formula & space group & system & theory & remark & result \\
\hline
SrZn & - & (001) film, about 12 Å thick & PBEsol & - & lattice constant a 4.520 Å; lattice constant b 8.612 Å; mean distance to the nearest neighbour 2.873 Å; height between the outermost atoms 10.77 Å \\
Pt₂Si₃ & P6₃/mmc & Re substituting for Si (ReSi) (4-fold site), 1 in 18 & r2SCAN+SOC & - & density of states within about 0.4 eV of the Fermi level 0.320 states/eV per atom \\
GeSi₂ & P2/m & B substituting for Si (BSi) (next to 4 Si), 12.5% B & HSE06 & - & calculated widest gap near the Fermi level 0.345 eV; calculated gap between filled and empty levels 0.000 eV \\
N₄Nb₃O₄Ta & Cm & - & PBEsol & doubtful & hole mass (harmonic mean over directions) 1.230 m_e \\
BaN₃W & C2/m & - & PBEsol & - & formation energy -0.73 eV/atom \\
As₂IrLaRh & Cmme & Si substituting for As (SiAs) (4-fold site), 1 in 12 & r2SCAN & - & density of states within about 0.4 eV of the Fermi level 0.560 states/eV per atom \\
RaPdO2 & Cmcm & neutral Pd vacancy, 32-atom cell & r2SCAN & doubtful: the moment doesn't fit the electron count, so bands are partly filled on this k-mesh & net spin moment of the cell 1.26 μB; largest spin moment on one atom 0.264 μB \\
AgAl & P4/nmm & - & r2SCAN & - & density of states within about 0.2 eV of the Fermi level 0.337 states/eV per atom \\
BaMgNa₂O₈P₂ & P3̄ & N substituting for O (NO) (5-fold site), 1 in 24 & PBEsol & - & substitution energy 5.42 eV \\
CaAg2SiSe4 & I222 & - & HSE06 & - & calculated band gap 1.02 eV \\
IrMoO5 & Amm2 & Ta substituting for Mo, 1 in 4 & r2SCAN & doubtful: the average over energy may be far from the value at the Fermi level itself, and can even change the other way & density of states within about 0.4 eV of the Fermi level 0.256 states/eV per atom \\
Au8ZnAl2 & P-1 & - & PBEsol & without LO-TO splitting & highest zone-center phonon 306 cm-1 \\